DFT results

- orthorhombic Ti4GeN2 in Cmcm: r²SCAN interband part of Im ε(ω) at a photon energy of 0.5 eV 54, interband part of Im ε(ω) at a photon energy of 0.75 eV 55, interband part of Im ε(ω) at a photon energy of 1 eV 46, interband part of Im ε(ω) at a photon energy of 1.25 eV 33, interband part of Im ε(ω) at a photon energy of 1.5 eV 24, interband part of Im ε(ω) at a photon energy of 2 eV 18
- monoclinic Sr2GaSnP in P21/m: r2SCAN+rVV10 interband part of Im ε(ω) at a photon energy of 0.5 eV 0.01, interband part of Im ε(ω) at a photon energy of 0.75 eV 2.9, interband part of Im ε(ω) at a photon energy of 1 eV 12, interband part of Im ε(ω) at a photon energy of 1.25 eV 13, interband part of Im ε(ω) at a photon energy of 1.5 eV 13, interband part of Im ε(ω) at a photon energy of 2 eV 9.9
- rhombohedral Ba2RhPdGa6 in R-3m: r²SCAN interband part of Im ε(ω) at a photon energy of 0.5 eV 52, interband part of Im ε(ω) at a photon energy of 0.75 eV 45, interband part of Im ε(ω) at a photon energy of 1 eV 33, interband part of Im ε(ω) at a photon energy of 1.25 eV 34, interband part of Im ε(ω) at a photon energy of 1.5 eV 28, interband part of Im ε(ω) at a photon energy of 2 eV 21
- CaMgAg2 in P4/mmm: r²SCAN interband part of Im ε(ω) at a photon energy of 0.5 eV 27, interband part of Im ε(ω) at a photon energy of 0.75 eV 19, interband part of Im ε(ω) at a photon energy of 1 eV 20, interband part of Im ε(ω) at a photon energy of 1.25 eV 19, interband part of Im ε(ω) at a photon energy of 1.5 eV 20, interband part of Im ε(ω) at a photon energy of 2 eV 11
- tetragonal MgAg6Sb in P4/mmm: r²SCAN interband part of Im ε(ω) at a photon energy of 0.5 eV 71, interband part of Im ε(ω) at a photon energy of 0.75 eV 48, interband part of Im ε(ω) at a photon energy of 1 eV 40, interband part of Im ε(ω) at a photon energy of 1.25 eV 31, interband part of Im ε(ω) at a photon energy of 1.5 eV 19, interband part of Im ε(ω) at a photon energy of 2 eV 14
- orthorhombic TiFeNiIr in Pmmm: r²SCAN interband part of Im ε(ω) at a photon energy of 3 eV 23, interband part of Im ε(ω) at a photon energy of 5 eV 7.7
- tetragonal CrNi2Rh5 in I4/mmm: r²SCAN interband part of Im ε(ω) at a photon energy of 3 eV 18, interband part of Im ε(ω) at a photon energy of 5 eV 4.7
- Ca2Pd3Bi in R-3m: r²SCAN interband part of Im ε(ω) at a photon energy of 0.5 eV 65, interband part of Im ε(ω) at a photon energy of 0.75 eV 50, interband part of Im ε(ω) at a photon energy of 1 eV 42, interband part of Im ε(ω) at a photon energy of 1.25 eV 23, interband part of Im ε(ω) at a photon energy of 1.5 eV 14, interband part of Im ε(ω) at a photon energy of 2 eV 12